amorphous SiO2 surface with an OH density of 4.1 nm⁻², MoCl5 adsorbed on a full inhibitor layer of phenol (bound by phenol + OH* → C6H5O* + H2O; 4.1 per nm²), surface cell area 1.45 nm² by r2SCAN+rVV10 (remark: one patch of a glass that a learned potential made; the slab has a lower form) -> smallest separation between an Cl atom of the molecule and an H atom of an inhibitor 2.77 Å, height of the precursor's Mo relative to the undisturbed layer's topmost non-H atom 0.4 Å, net Bader charge of the adsorbed molecule -0.17 e
bare cubic TaN(100), distorted, HfCl4 adsorbed on a full inhibitor layer of aniline (bound by aniline → C6H6N* + ½ H2; 3.9 per nm²), surface cell area 1.54 nm² by r2SCAN+rVV10 (remark: its electronic state is in doubt; the ideal slab's distortion is peculiar to this cell) -> smallest separation between an Cl atom of the molecule and an H atom of an inhibitor 2.51 Å, smallest separation between an Hf atom of the molecule and an C atom of an inhibitor 2.78 Å, height of the precursor's Hf relative to the undisturbed layer's topmost non-H atom 1.2 Å, net Bader charge of the adsorbed molecule -0.19 e